rev-vdW-DF2//r2SCAN+rVV10 gives the reaction SiHCl2* → SiHCl* + Cl* (decomposition of an adsorbed fragment; the group's Cl moves to a surface Si atom that is three or more bonds from its site, and its Si atom bonds to a surface Si atom that is two bonds from its site) at the two atoms of one dimer (Si-SiHCl2 and Si-H) on clean Si(001)-(2×1) apart from the reaction site (2.36 nm² cell) (remark: r2SCAN+rVV10 missed its lab check on barriers; a state with two lone dangling bonds may have a lower, spin-polarized form) an E_a (relative to the path's starting point) of 0.61 eV, a backward reaction barrier of 0.95 eV and an overall reaction barrier, maximum energy rise from any state to a subsequent state of 0.61 eV. HSE06-D3(BJ)//r2SCAN+rVV10 predicts that the reaction O-H* + Ru(PhEt)(Et-chd) → O-Ru(Et-chd)(PhEt·H)* (Ru(PhEt)(Et-chd) = (1-ethyl-1,4-cyclohexadiene)(ethylbenzene)ruthenium) on amorphous SiO2 with 4.1 OH per nm² (1.45 nm² cell) (remark: r2SCAN+rVV10 missed its lab check on barriers; a lower path may exist; an approximate top, which may be no true saddle; one patch of a glass that a learned potential made; the adsorbed and transition states count from slightly different forms of the surface; the slab has a lower form) has an energy barrier with respect to the adsorbed state of 1.36 eV.